{"formula": "Al2GaN3", "sg": "P2", "case": "C(N) center (next to 2 Al and 2 Ga), 1 in 12", "xc": "PBEsol", "remark": "doubtful: it relaxed to a cell whose proportions differ from the given one's by over 8%", "substitutional energy [eV]": 4.3}
{"formula": "zincblende GaP", "case": "Te(P) center, 1 in 27", "xc": "vdW-DF-C09", "remark": "doubtful: it includes the strain energy of another functional's geometry", "substitutional energy [eV]": 1.5}
{"formula": "Al2LaGe2", "sg": "P-3m1", "case": "Si(Ge) center, 1 in 12", "xc": "PBE", "substitutional energy [eV]": 0.1}
{"formula": "zincblende GaAs", "case": "Sb(As) center, 1 in 16", "xc": "PBEsol", "substitutional energy [eV]": 0.6}
{"formula": "InAl5N6", "sg": "Cm", "case": "Pb substituting for Al (site 4 of 5), 1 in 10", "xc": "PBE", "remark": "doubtful: it includes the strain energy of another functional's geometry", "substitutional energy [eV]": 5.5}
{"formula": "NbSiC2", "sg": "P3m1", "case": "As substituting for C (next to 4 Si), 1 in 16", "xc": "MACE-MPA-0 (machine-learned potential)", "substitutional energy [eV]": 1.3}
{"formula": "MnP-type FeP", "sg": "Pnma", "case": "Te substituting for P, under +4.5% of biaxial strain in the (001) plane, 1 in 16", "xc": "r2SCAN+rVV10", "remark": "doubtful: it includes the strain energy of another functional's geometry", "substitutional energy [eV]": 2.5}
{"formula": "OsCaSrH6", "sg": "F-43m", "case": "Ru(Os) center, 1 in 4", "xc": "r²SCAN", "substitutional energy [eV]": -0.1}
{"formula": "Mg3BN3", "sg": "P63/mmc", "case": "Si substituting for B, 1 in 8", "xc": "PBE", "substitutional energy [eV]": 2.7}
{"formula": "Zn4CdMgO6", "sg": "P1", "case": "Ga(Zn) center (site 4 of 4), 1 in 8", "xc": "PBE", "remark": "doubtful: it includes the strain energy of another functional's geometry", "substitutional energy [eV]": -0.2}
{"formula": "In3PAs2", "sg": "P3m1", "case": "Si substituting for P, 1 in 4", "xc": "PBE+D3(BJ)", "remark": "doubtful: it includes the strain energy of another functional's geometry", "substitutional energy [eV]": 1.5}
{"formula": "Ge3Si3N8", "sg": "P-6", "case": "O(N) center (next to 3 Si), 1 in 16", "xc": "LAK", "remark": "doubtful: it includes the strain energy of another functional's geometry", "substitutional energy [eV]": 0.9}
{"formula": "Ga2InPAs2", "sg": "P3m1", "case": "Mg(Ga) center (next to 1 As and 3 P), 1 in 8", "xc": "PET-OMat-S (machine-learned potential)", "substitutional energy [eV]": -0.2}
{"formula": "Al2GaIn3Sb6", "sg": "P-4m2", "case": "Sn(In) center (site 1 of 2), 1 in 6", "xc": "PBE", "remark": "doubtful", "substitutional energy [eV]": 0.6}
{"formula": "SnSi3", "sg": "R3m", "case": "Sb(Si) center (next to 3 Si and 1 Sn), 1 in 21", "xc": "RPBE", "remark": "doubtful: it includes the strain energy of another functional's geometry", "substitutional energy [eV]": 0.5}
{"formula": "Ga3NPAs", "sg": "P3m1", "case": "S substituting for P, 1 in 4", "xc": "AM05", "remark": "doubtful: it includes the strain energy of another functional's geometry", "substitutional energy [eV]": -0.4}